Simulation summary

An iron dopant on a carbon site in 4H-carborundum (4H phase, quasicubic C site, +2 charge state, spin moment 2 μB, Fe displaced from the lattice site, without scattering by free carriers, direction-averaged) was studied in HSE06 (partly with r2SCAN force constants) + T-matrix and Boltzmann transport (remark: the same calculation in r2SCAN missed its lab check on dopants that give free carriers; the defect's scattering is probably a little low; leaves out scattering by the defect's spin or reorientation; may not be converged in the phonon mesh; from a small supercell, whose images affect the defect strongly), where its lattice thermal conductivity at 300 K (1e17 defects/cm³) equals 468 W/(m K), its lattice thermal conductivity at 300 K (1e18 defects/cm³) equals 440 W/(m K), its lattice thermal conductivity at 300 K (1e19 defects/cm³) equals 325 W/(m K) and its lattice thermal conductivity at 300 K (1e20 defects/cm³) equals 164 W/(m K).
A silicon dopant on a nitrogen site in wurtzite aluminium nitride (charge state -1, free-carrier scattering neglected, defect concentration 1 × 10²⁰ cm⁻³, directionally averaged) was studied in r2SCAN + T-matrix and Boltzmann transport (remark: this method missed its lab check on dopants that give free carriers; the change in the bonds probably reaches beyond the atoms calculated), where its lattice thermal conductivity at 300 K (with only the defect's mass change) equals 307 W/(m K).
Copper at an interstitial site in zincblende boron nitride (-1 charge state, excluding phonon scattering by free carriers) was studied in r2SCAN + T-matrix and Boltzmann transport (remark: this method missed its lab check on dopants that give free carriers; the defect's scattering is probably a little low; rough, as it's largely extrapolated to long waves), where its lattice thermal conductivity at 300 K (1e21 defects/cm³) equals 75.1 W/(m K).
Within HSE06 (partly with r2SCAN force constants) + T-matrix and Boltzmann transport, Mn on Al's site in alpha-Al2O3 [R-3c] (charge -1, 5 unpaired electrons, no free-carrier scattering, 1e20 defects/cm³, averaged over directions) (remark: the same calculation in r2SCAN missed its lab check on dopants that give free carriers; the defect's scattering is probably a little low; leaves out scattering by the defect's spin or reorientation) is found to have a lattice thermal conductivity at 300 K (with only the defect's force-constant change) of 33.8 W/(m K).
Within PBEsol (partly with r2SCAN force constants) + T-matrix and Boltzmann transport, sodium at an interstitial site in cubic carbon (C) [Fd-3m] (+1 charge state, excluding phonon scattering by free carriers) (remark: the same calculation in r2SCAN missed its lab check on dopants that give free carriers; from a small supercell, whose images affect the defect strongly) is found to have a lattice thermal conductivity at 300 K (1e17 defects/cm³) of 2300 W/(m K), a lattice thermal conductivity at 300 K (1e18 defects/cm³) of 2140 W/(m K), a lattice thermal conductivity at 300 K (1e19 defects/cm³) of 1410 W/(m K), a lattice thermal conductivity at 300 K (1e20 defects/cm³) of 589 W/(m K) and a lattice thermal conductivity at 300 K (1e21 defects/cm³) of 226 W/(m K).
Within HSE06 (partly with r2SCAN force constants) + T-matrix and Boltzmann transport, a hydrogen dopant on an oxygen site in corundum-type gallium sesquioxide (charge state +1, free-carrier scattering neglected, directionally averaged) (remark: the same calculation in r2SCAN missed its lab check on dopants that give free carriers; the defect's scattering is probably a little low) is found to have a lattice thermal conductivity at 300 K (1e17 defects/cm³) of 14.7 W/(m K), a lattice thermal conductivity at 300 K (1e18 defects/cm³) of 14.7 W/(m K), a lattice thermal conductivity at 300 K (1e19 defects/cm³) of 14.6 W/(m K), a lattice thermal conductivity at 300 K (1e20 defects/cm³) of 13.7 W/(m K) and a lattice thermal conductivity at 300 K (1e21 defects/cm³) of 9.86 W/(m K).
A germanium dopant on a silicon site in beta-trisilicon tetranitride (1E20 defects/cm3 of charge -2, Ge shifted off its lattice site (interstitial-like, adjacent vacancy), no phonon scattering by carriers, direction-averaged) was studied in HSE06 (partly with r2SCAN force constants) + T-matrix and Boltzmann transport (remark: the same calculation in r2SCAN missed its lab check on dopants that give free carriers; the defect's scattering is probably a little low; may not be converged in the phonon mesh; this method makes the pure crystal's conductivity far too high), where its lattice thermal conductivity at 300 K (free paths limited by boundaries to 20 nm) equals 16.4 W/(m K), its lattice thermal conductivity at 300 K (free paths limited by boundaries to 100 nm) equals 29.4 W/(m K) and its lattice thermal conductivity at 300 K (free paths limited by boundaries to 1000 nm) equals 48.7 W/(m K).
Within HSE06 (partly with r2SCAN force constants) + T-matrix and Boltzmann transport, an antimony dopant on an indium site in rhombohedral IGZO (ZnInGaO4) [R3m] (ordered structure, charge state +2, phonon-carrier scattering neglected, defect concentration 1×10²⁰ cm⁻³, directionally averaged) (remark: the same calculation in r2SCAN missed its lab check on dopants that give free carriers; the defect's scattering is probably a little low; the real, disordered material conducts heat much less well) is found to have a lattice thermal conductivity at 300 K (free paths limited by boundaries to 20 nm) of 5.38 W/(m K), a lattice thermal conductivity at 300 K (free paths limited by boundaries to 100 nm) of 9.51 W/(m K) and a lattice thermal conductivity at 300 K (free paths limited by boundaries to 1000 nm) of 16.2 W/(m K).